Simulation summary

## (101)-oriented α-cristobalite SiO₂ with a single-silanol surface concentration of 4.9 × 10¹⁴ cm⁻², C atom (bonded to 3 H and Al; C-Al 1.99 Å; one of 2 alike) of intact adsorbed AlMe3, at a coverage of 0.61/nm²
r2SCAN on r2SCAN+rVV10 geometries results
Bader charge of C (ground state): -0.58 e
Bader charge of C (with the core hole, counting its charge): -1.32 e
adsorbate's gain of Bader electrons with the core hole (which overstates the charge transfer): 0.07

## clean Mo(110) surface, C atom (in C4H9S; bonded to 3 H and C) of reacted BuSH (split into C4H9S (on Mo) and H (on Mo)), at a coverage of 0.89/nm²
r2SCAN on r2SCAN+rVV10 geometries results
remark: other products may be lower
Bader charge of C (ground state): 0.02 e

## amorphous Al₂O₃ surface at a coverage of 7.2 OH per nm², C atom (bonded to H, C and N; 2.2 Å above the adsorbate-free surface's top heavy atom) of intact adsorbed imidazole, at a coverage of 0.90/nm²
r2SCAN on r2SCAN+rVV10 geometries results
remark: one small patch, and a learned potential made the glass; the surface is metastable, as it has a lower form
Bader charge of C (ground state): 0.36 e
Bader charge of C (with the core hole, counting its charge): -0.76 e
adsorbate's gain of Bader electrons with the core hole (which overstates the charge transfer): 0.08

## clean (100) surface of silicon with p(2×2) ordering of buckled dimers, C atom (in C3H9Si; bonded to 3 H and Si; one of 3 alike) of reacted SiMe3(OH) (split into C3H9Si (on Si) and OH (on Si)), at a coverage of 0.85/nm²
r2SCAN on r2SCAN+rVV10 geometries results
remark: other products may be lower
Bader charge of C (ground state): -0.69 e
Bader charge of C (with the core hole, counting its charge): -1.40 e
adsorbate's gain of Bader electrons with the core hole (which overstates the charge transfer): 0.60
range of the initial-state C 1s shifts over the like atoms (highest less lowest): 0.14 eV

## clean Ru(0001) surface, C atom (in C8H20N2Si; bonded to 3 H and C; C-C 1.53 Å; one of 3 alike) of reacted SiH2(NHtBu)2 (split into C8H21N2Si (on Ru) and H (on Ru)), at a coverage of 0.63/nm²
r2SCAN on r2SCAN+rVV10 geometries results
remark: other products may be lower
Bader charge of C (ground state): 0.06 e
range of the initial-state C 1s shifts over the like atoms (highest less lowest): 0.18 eV

## amorphous HfO2 with 6.7 OH per nm², C atom (bonded to 3 H and Si; one of 2 alike) of intact adsorbed SiMe2(NMe2)2, coverage 0.84 per nm²
r2SCAN on r2SCAN+rVV10 geometries results
remark: one small patch, and a learned potential made the glass
Bader charge of C (ground state): -0.79 e
Bader charge of C (with the core hole, counting its charge): -1.42 e
adsorbate's gain of Bader electrons with the core hole (which overstates the charge transfer): 0.09
range of the initial-state C 1s shifts over the like atoms (highest less lowest): 0.25 eV